First-principles data

Calculations on a sheet of CBiO3 with HISS yield an ionisation energy of 6.20 eV. With r²SCAN+rVV10, we obtain for the (110) surface of Ba2CaWO6 [Fm-3m] (8.9 Å film) an ionisation energy of 5.47 eV. With PBEsol, we obtain for the (100) surface of BaLaS2F [P4/nmm] (4.2 Å film) an ionisation energy of 5.28 eV. Calculations on an atomically thin sheet of Ag2WSe4 [I-42m] (1-layer-thick film) with r2SCAN yield an ionisation energy of 5.29 eV. Calculations on the (110) surface of sodium peroxide (NaO) [Cmce] (10.7 Å thick film) with N12-SX yield an ionisation energy of 4.16 eV. Calculations on the (0001) surface of hexagonal LaH3O3 [P63/m] (7.6 Å film) with MS1 yield an ionisation energy of 5.65 eV. Calculations on the (110) surface of MgZnS2 [I-42d] (7.8 Å thick film) with r²SCAN+D4 yield an ionisation energy of 6.52 eV. With r2SCAN, we obtain for the (100) surface of AgZn2GaS4 [I-42m] (13.7 Å thick film) an ionisation energy of 6.36 eV. Calculations on the neutral point defect V(Ti) in a sheet of ZrTi2SnSe8 (24-site supercell) with LDA yield an ionisation energy of 6.02 eV. With HISS+SOC, we obtain for the (100) surface of LuInO3 [Pnma] (11.4 Å thick film) an ionisation energy of 7.36 eV. With HSE06, we obtain for the (001) surface of MgCd4O5 [I4/m] (9.2 Å film) an ionisation energy of 5.49 eV. With PBEsol, we obtain for the (100) surface of Ge9C [Imm2] (3.8 Å thick film) an ionisation energy of 4.97 eV.